{"formula": "ZnMg2O3", "sg": "Cmc21", "xc": "hybrid DFT (HSE06)", "theoretical minimum direct band gap [eV]": 4.29, "density ρ [g/cc]": 3.78, "ΔE vs. competing phases [meV per atom]": 57}
{"formula": "MgTeO4", "sg": "P2/c", "xc": "r2SCANh", "theoretical minimum direct band gap [eV]": 3.68, "density ρ [g/cc]": 5.49, "ΔE vs. competing phases [meV per atom]": -52}
{"formula": "CsAgO", "sg": "I4/mmm", "xc": "hybrid DFT (HSE06)", "theoretical minimum direct band gap [eV]": 2.72, "theoretical band-gap energy (incl. SOC) [eV]": 2.71, "density ρ [g/cc]": 5.11, "ΔE vs. competing phases [meV per atom]": -90, "observed": "CsAgO (KAgO type, I-4): density 5.26 g/cm³ (X-ray density)"}
{"formula": "Ti2ON2", "sg": "P1", "xc": "hybrid DFT (HSE06)", "theoretical minimum direct band gap [eV]": 2.14, "density ρ [g/cc]": 4.48, "ΔE vs. competing phases [meV per atom]": 69}